Simulation summary

Task: estimate the DD-PBE0 on HSE06 geometries result for the gallium–vacancy complex (Ga_Zn–V_Zn) in OZn (charge 0, spin 1/2, about C1 symmetry, nucleus: Ga with 4 O at 1.80 to 1.90 Å, part of the defect, 4.77 Å from the atom with the most spin) (remark: the isotropic part lacks core polarization).
Answer: isotropic hyperfine parameter a(⁶⁹Ga) -0.76 MHz and ⁶⁹Ga anisotropic hyperfine parameter b (A∥ = a + 2b) 0.15 MHz